First-principles data

compound & space group & case & method & ionization potential [eV] \\
\hline
monoclinic CaBi$_{2}$O$_{4}$ & C2/m & (001) facet, 18.3 Å thick layer & PBEsol+D3(BJ) & 5.60 \\